At the rSCAN level, SnSiO4 in F-43m, cubic (remark: doubtful) shows a hole mass (harmonic mean over directions) of 2.551 m_e.

According to DFT (LDA), Mg2ZnHgSTe3 in Pmm2 (+1% biaxial strain in the (001) plane) has a hole mass (harmonic mean over directions) of 0.561 m_e.

According to rev-vdW-DF2, Mo4SSe7 in Pm, monoclinic has a hole mass (harmonic mean over directions) of 0.956 m_e.

At the DFT-PBEsol level, Ge3Si3N8 in C2 (remark: doubtful) shows a hole mass (harmonic mean over directions) of 1.348 m_e.